formula, space group, system, functional, remark, substitution energy [eV]
HCdOCl, "P6_3mc, #186", "Al_Cd center, 1/8 substitution", SevenNet-0 (machine-learned potential), -, -2.67
C15 HfW2, "Fd-3m, #227", "Re_W center, 1/16 substitution", optB88-vdW, doubtful: it includes the strain energy of another functional's geometry, -0.54
3C-AlN, -, "Fe_Al center, 1/27 substitution", DFT (PBEsol), -, 3.90
cubic BaSnO3, Pm-3m, "In substituting for Sn, 1 in 8", DFT (PBE), -, 1.83
Hg3Zn3S5Se, "P3m1, #156", "In_Zn center (site 3 of 3), 1/9 substitution", DFT (PBE), doubtful: it includes the strain energy of another functional's geometry, 0.90
ordered Hf0.5Ti0.5C, "R-3m, #166", "Ta_Ti center, 1/7 substitution", LAK, doubtful: it includes the strain energy of another functional's geometry, -0.27
KAu5, P6/mmm, "Sr substituting for K, 1 in 6", MS2, doubtful: it includes the strain energy of another functional's geometry, -1.60
SbNbS4, P-6m2, "I substituting for S (next to 3 Sb), 1 in 16", PBE+D3(BJ), -, -0.59